Calculated properties

1. monoclinic Cd1 Cu9 K2 O26 V6 (Pm): r2SCAN+U MFP above which phonons contribute half of κ$_{L}$ at 300 K from the Boltzmann transport equation with r²SCAN+U 2.7 nm, relative weight of four-phonon processes in the scattering of heat-conducting phonons at 300 K (r2SCAN+U Boltzmann transport) 26.6 %
2. FeTi2O5 (Cmcm): r2SCAN+U MFP above which phonons contribute half of κ$_{L}$ at 300 K from the Boltzmann transport equation with r²SCAN+U 52.3 nm, relative weight of four-phonon processes in the scattering of heat-conducting phonons at 300 K (r2SCAN+U Boltzmann transport) 8.5 %, normalised phonon thermal conductivity κ$_{ph}$/κ$_{ph}$,bulk at grain size d = 50 nm and T = 300 K (r2SCAN+U) 54.7 %
3. glaserite-type Na$_{3}$Fe(PO$_{4}$)$_{2}$: r2SCAN+U MFP above which phonons contribute half of κ$_{L}$ at 300 K from the Boltzmann transport equation with r²SCAN+U 4.2 nm, relative weight of four-phonon processes in the scattering of heat-conducting phonons at 300 K (r2SCAN+U Boltzmann transport) 26.8 %
4. trigonal Ba1 Li2 Mn1 O8 V2 (P$\bar{3}$): r2SCAN+U MFP above which phonons contribute half of κ$_{L}$ at 300 K from the Boltzmann transport equation with r²SCAN+U 22.8 nm, relative weight of four-phonon processes in the scattering of heat-conducting phonons at 300 K (r2SCAN+U Boltzmann transport) 8.0 %
5. Mn2TiO4 (Pnma): r2SCAN+U MFP above which phonons contribute half of κ$_{L}$ at 300 K from the Boltzmann transport equation with r²SCAN+U 9.8 nm, relative weight of four-phonon processes in the scattering of heat-conducting phonons at 300 K (r2SCAN+U Boltzmann transport) 16.6 %
6. Cu5Cr2O10 (P-1): r2SCAN+U MFP above which phonons contribute half of κ$_{L}$ at 300 K from the Boltzmann transport equation with r²SCAN+U 31.0 nm, relative weight of four-phonon processes in the scattering of heat-conducting phonons at 300 K (r2SCAN+U Boltzmann transport) 18.5 %, enhancement of lattice thermal conductivity by isotopic purification at 300 K (r2SCAN+U) 0.23 %
7. K2Cu3Ge5O14 (P-1): r2SCAN+U MFP above which phonons contribute half of κ$_{L}$ at 300 K from the Boltzmann transport equation with r²SCAN+U 19.2 nm, relative weight of four-phonon processes in the scattering of heat-conducting phonons at 300 K (r2SCAN+U Boltzmann transport) 17.0 %
8. inverse spinel nickel ferrite (Imma): r2SCAN+U MFP above which phonons contribute half of κ$_{L}$ at 300 K from the Boltzmann transport equation with r²SCAN+U 176.6 nm, relative weight of four-phonon processes in the scattering of heat-conducting phonons at 300 K (r2SCAN+U Boltzmann transport) 3.6 %, normalised phonon thermal conductivity κ$_{ph}$/κ$_{ph}$,bulk at grain size d = 50 nm and T = 300 K (r2SCAN+U) 31.1 %
9. Ba6YMn(BO3)6 (P-1): r2SCAN+U MFP above which phonons contribute half of κ$_{L}$ at 300 K from the Boltzmann transport equation with r²SCAN+U 40.6 nm, relative weight of four-phonon processes in the scattering of heat-conducting phonons at 300 K (r2SCAN+U Boltzmann transport) 5.5 %
10. monoclinic Ba1 F2 Fe1 O4 P1 (P2$_{1}$/c): r2SCAN+U MFP above which phonons contribute half of κ$_{L}$ at 300 K from the Boltzmann transport equation with r²SCAN+U 13.1 nm, relative weight of four-phonon processes in the scattering of heat-conducting phonons at 300 K (r2SCAN+U Boltzmann transport) 11.2 %
11. CrSb3(PO4)6 (R3): r2SCAN+U MFP above which phonons contribute half of κ$_{L}$ at 300 K from the Boltzmann transport equation with r²SCAN+U 6.5 nm, relative weight of four-phonon processes in the scattering of heat-conducting phonons at 300 K (r2SCAN+U Boltzmann transport) 26.8 %
12. SrLaFeSnO6 (Pc): r2SCAN+U MFP above which phonons contribute half of κ$_{L}$ at 300 K from the Boltzmann transport equation with r²SCAN+U 73.0 nm, relative weight of four-phonon processes in the scattering of heat-conducting phonons at 300 K (r2SCAN+U Boltzmann transport) 6.5 %
13. tetragonal spinel copper chromite: r2SCAN+U MFP above which phonons contribute half of κ$_{L}$ at 300 K from the Boltzmann transport equation with r²SCAN+U 27.8 nm, relative weight of four-phonon processes in the scattering of heat-conducting phonons at 300 K (r2SCAN+U Boltzmann transport) 10.3 %, normalised phonon thermal conductivity κ$_{ph}$/κ$_{ph}$,bulk at grain size d = 50 nm and T = 300 K (r2SCAN+U) 56.1 %
14. spinel manganese gallate: r2SCAN+U MFP above which phonons contribute half of κ$_{L}$ at 300 K from the Boltzmann transport equation with r²SCAN+U 109.6 nm, relative weight of four-phonon processes in the scattering of heat-conducting phonons at 300 K (r2SCAN+U Boltzmann transport) 3.7 %, enhancement of lattice thermal conductivity by isotopic purification at 300 K (r2SCAN+U) 0.8 %
15. rhombohedral F6 Hf1 Ni1 (R$\bar{3}$): r2SCAN+U MFP above which phonons contribute half of κ$_{L}$ at 300 K from the Boltzmann transport equation with r²SCAN+U 13.8 nm, relative weight of four-phonon processes in the scattering of heat-conducting phonons at 300 K (r2SCAN+U Boltzmann transport) 14.4 %
16. monoclinic nickel tungstate (P2/c): r2SCAN+U MFP above which phonons contribute half of κ$_{L}$ at 300 K from the Boltzmann transport equation with r²SCAN+U 37.9 nm, relative weight of four-phonon processes in the scattering of heat-conducting phonons at 300 K (r2SCAN+U Boltzmann transport) 3.6 %, normalised phonon thermal conductivity κ$_{ph}$/κ$_{ph}$,bulk at grain size d = 50 nm and T = 300 K (r2SCAN+U) 54.5 %